Simulation summary

Formula & Symmetry & Case & Theory & Remark & Result \\
\hline
SiO2 on the polar planes of SiC (4H polytype) & - & Si atom (bonded to 4 O at 1.56 to 1.81 Å; 3.0 Å from the defect's centre; 4.8 Å into the amorphous SiO2 from the interface at the C face (000-1) of 4H-SiC) at an O vacancy (charge +2; 2.5 Å into the amorphous SiO2 from the interface at the C face (000-1) of 4H-SiC) in a stack & HSE06 ΔSCF & atoms' shifts narrowly missed their lab check; one small model of the interface; atoms move off their sites; the frozen core made Si's shifts 12% too large in test molecules; includes this model's interface dipole; not converged with the cell's size & Si 2p core-level shift (CLS) referenced to the average binding energy inside the 4H-SiC with the defect absent 4.67 eV \\
hexagonal GaN & - & indium at the gallium position adjacent to zinc at the gallium position, charge 0, spin 1/2, about Cs symmetry, nucleus: Ga with 4 N at 1.93 to 1.96 Å, 5.04 Å from the atom with the most spin, mean of 2 alike & PBEsol on HSE06 geometries & - & ⁶⁹Ga quadrupolar coupling constant CQ -6.07 MHz; Voronoi spin population of the atom 0.002 electrons \\
RuSi & Pm-3m & vacancy-mediated molybdenum diffusion, on the Ru sublattice, in a pair with one Ru vacancy & r²SCAN & not checked against measurements; an upper bound; activation energies built on it missed their lab check & activation energy for migration in three dimensions 3.63 eV; E_saddle,max (solute hops) − E_min (solute–vacancy pair) 3.51 eV \\
amorphous ternary oxide containing indium and zinc in a mole ratio of 1 to 5 & - & Zn atom (bonded to 4 O at 1.97 to 2.04 Å), quenched structure 3, no defects & r²SCAN & such values missed their lab check; a learned potential made the glass & ⁶⁷Zn quadrupole coupling C_Q (eQV_zz/h) 20.3 MHz; electric field gradient asymmetry parameter 0.04 \\
amorphous In-Ga oxide (In:Ga = 1:1) & - & Ga atom (with a share of the trapped electrons; neighbours O at 1.85 and 1.88 Å; H at 1.60 Å; nearest metal In at 2.57 Å; 1.27 Å from the defect) at an O vacancy with one H 2.4 Å away (charge -1; as H on metal; the missing O was bonded to 1 In and 2 Ga; the metals nearest to the vacant site are Ga at 1.3 Å, In at 1.9 Å, Ga at 2.2 Å, Ga at 3.6 Å and In at 3.6 Å) & r²SCAN & a learned potential made the glass; metals trap two of the electrons, and in HSE06 such forms are almost never as stable as charge +1 & change in s-orbital occupation in the atomic sphere relative to the same atom in the defect-free structure 0.12 \\
amorphous ternary oxide containing indium and zinc in a mole ratio of 5 to 1 & - & O atom (bonded to 3 In and 1 Zn; 3.02 Å from the defect) at an O vacancy holding one H (charge -1; as H on metal; the missing O was bonded to 3 In; nearest metals In at 1.8 Å, In at 2.1 Å, In at 2.4 Å, In at 3.4 Å and In at 3.6 Å) & LAK on r2SCAN geometries & such values missed their lab check; a learned potential made the glass; it may ionize in a larger cell; metals trap two of the electrons, and in HSE06 such forms are almost never as stable as charge +1 & ¹⁷O quadrupole coupling constant (C_Q) 1.14 MHz \\
TaB2 & P6/mmm & Y on Ta's site & r²SCAN & not checked against measurements; the ideal crystal is unstable in this method & dissolution energy of Y with elemental bulk Y and Ta as reference states -0.18 eV \\
GaAs & F-43m & F interstitial at the Ga-core Lomer dislocation, Burgers vector 1/2⟨110⟩, line along ⟨110⟩, glide plane (001), core structure: 5/7 ring, one defect per 16.0 Å of line & r²SCAN & this method missed its lab check in Si; the clean dislocation would itself be charged; includes the potential of a charged line, which depends on the cell; the crystal between the cell's cores is strongly sheared & binding energy of the defect to the dislocation, positive for attraction, Fermi level 47% of the way from VBM to CBM, charge state +1 at the core vs -1 in the bulk 1.80 eV \\
corundum (Al2O3) & - & tantalum at the aluminum position, charge +1, spin 1/2, about C1 symmetry, nucleus: Al with 6 O at 1.82 to 2.01 Å, 2.87 Å from the atom with the most spin & DD-PBE0 on HSE06 geometries & - & quadrupole coupling constant CQ(²⁷Al) -2.68 MHz; Voronoi spin population of the atom 0.005 electrons \\
the reaction Hf(N(CH3)2)4(g) + SiH3CH3(g) → HfSi(s) + 4 CH3NCH2(g) + 3 H2(g) + CH4(g) & - & - & optB88-vdW//rev-vdW-DF2 & this method missed its lab check, putting depositions too far uphill & ZPE-uncorrected reaction energy (electronic energies only) 4.94 eV; reaction free energy at 200 °C with each gas at 1 bar 0.53 eV; reaction free energy at 300 °C with each gas at 1 bar -0.26 eV; reaction free energy at 400 °C with each gas at 1 bar -1.04 eV \\
HCOOH* → COOH* + H* on ethylbenzene-precovered Ru(10-15) (1.8 molecules/nm²) & - & 1.69 nm² cell, PhEt: ethylbenzene & harmonic transition-state theory on rev-vdW-DF2 & this method missed its lab check on clean surfaces' barriers; an adsorbed state may be short-lived; the saddle is mainly another motion than the bond's breaking & log10(k1/s⁻¹), forward step, T = 200 °C 11.9; log10(k1/s⁻¹), forward step, T = 300 °C 12.1; log10(k1/s⁻¹), forward step, T = 400 °C 12.2 \\
amorphous ternary oxide containing indium and gallium in a mole ratio of 1 to 5 & - & O atom (of a hydroxyl; neighbours Ga at 1.87 Å (which has 4 O), Ga at 1.99 Å (5 O); H at 0.969 Å; 0.97 Å from the defect) at interstitial H (charge +1; as a hydroxyl; nearest metals Ga at 2.4 Å, Ga at 2.5 Å, Ga at 2.6 Å, Ga at 3.0 Å and Ga at 3.4 Å) & HSE06 ΔSCF on r2SCAN geometries & a learned potential made the glass; without the cell's charged background, about 0.2 eV higher per unit of positive charge & O 1s chemical shift in binding energy, referenced to the average of all O sites in the defect-free film 1.86 eV \\